{"compound": "C-type Y2O3", "system": "defect pair of aluminum on the yttrium site and a vacancy on the oxygen sublattice, charge 0, on the Y site with 6 O at 2.25 to 2.33 Å, atom: Y with 5 O at 2.22 to 2.30 Å, 2.3 Å from the defect", "method": "PBEsol ΔSCF on r2SCAN geometries", "remark": "such values missed their lab check, which had only other elements", "ΔEB(Y 3d) relative to the same site in the perfect lattice [eV]": -0.07, "Y 3d binding energy minus its site-averaged value in the defect-free lattice [eV]": -0.10}